the reaction Al(iPr-amd)(CH3)2* → Al(iPr-amd)(CH3)* + CH3* on Al/Cu-terminated θ-CuAl2(101), iPr-amd: N,N'-diisopropylacetamidinate; rev-vdW-DF2 (remark: this method puts whole depositions too far uphill); reaction energy relative to isolated adsorbed species, without coadsorbate interactions -0.48 eV
Ge(110) terminated with one H per outermost Ge atom, etch step (*Ge)GeF3 + F(g) → *Ge• + GeF4(g) (F• breaking the last Ge-Ge back bond; once the site has reacted with 2 HF), 1.36 nm² cell; r2SCAN+rVV10 (remark: not checked against measurements); ΔE$_{rxn}$ (separated reactants → separated products) -3.25 eV; reaction energy before product desorption, relative to the separated reactants -3.57 eV; ΔE$_{des}$ of the gaseous product 0.31 eV
SiH$_3$F* → SiH$_2$F* + H* on the Ni/Si-terminated NiSi(010) surface (lattice parameters b < a < c); RPBE//rev-vdW-DF2 (remark: not checked against measurements; a bond is so stretched that an adsorbate may be little more than its pieces); reaction energy relative to isolated adsorbed species, without coadsorbate interactions -0.55 eV
vitreous LaAlO$_3$, reaction La-O + HCl → La-Cl + H-O of one molecule with one La-O bond, at one 2.5 Å bond picked for a low transition state, with the attacked La bonded to 6 O, and the leaving O to 1 Al and 3 La at angles of 91°, 111° and 141° to the bond; PBE0-D3(BJ) on r2SCAN+rVV10 geometries (remark: the same calculation in r2SCAN+rVV10 missed its lab check on reaction energies; a learned potential made the glass; other bonds change too; the search is unsure in glasses with a metal; the molecule falls apart with no barrier); E(product) − E(empty glass) − E(free molecule) -1.37 eV
SiCl$_2$F$_2$* dissociation to SiCl$_2$F* + F* on the Ti$_5$Si$_3$(0001) surface exposing both Si and Ti; rev-vdW-DF2 (remark: not checked against measurements; the program warned about an electronic state); reaction energy relative to isolated adsorbed species, without coadsorbate interactions -1.50 eV
reaction TaH(NH3)Cp2* → TaHCp2* + NH3* on N-terminated ε-TaN(10-11); RPBE//rev-vdW-DF2 (remark: this method puts whole depositions too far uphill; an adsorbate's ring lies on the surface, and has nearly left its metal); reaction energy relative to isolated adsorbed species, without coadsorbate interactions -1.45 eV
CH3NNH(a) → CH3NN(a) + H(a) on the Pt(111) facet; RPBE//rev-vdW-DF2 (remark: not checked against measurements); reaction energy relative to isolated adsorbed species, without coadsorbate interactions -0.32 eV
dissociation of adsorbed HCN into CH* and N* on Al-terminated Ni$_2$Al$_3$(10-11); r2SCAN+rVV10//rev-vdW-DF2 (remark: not checked against measurements); reaction energy relative to isolated adsorbed species, without coadsorbate interactions -2.31 eV